## rhombohedral Hf12Zn12N4Cl (#160), non-spin-polarized
DFT (r2SCAN) results
energy of formation: -0.8 eV/atom

## monoclinic Sc31SbO32(O2)16 (#8)
DFT (r2SCAN) results
energy of formation: -3.1 eV/atom

## tetragonal Ag8Mg15Al8GeTe32 (#82)
DFT (r2SCAN) results
energy of formation: -0.7 eV/atom

## rhombohedral W7Ni6 (#166)
DFT (r2SCAN) results
energy of formation: 0.0 eV/atom

## monoclinic ordered GeTe0.5Se0.5 (#6)
DFT (r2SCAN) results
energy of formation: -0.1 eV/atom

## tetragonal RhPd2 (#139)
DFT (r2SCAN) results
energy of formation: 0.1 eV/atom

## tetragonal Cs3LaI6 (#84)
DFT (r2SCAN) results
energy of formation: -1.8 eV/atom

## monoclinic Ag8Zn4Sc3MoF28 (#6)
DFT (r2SCAN) results
energy of formation: -2.5 eV/atom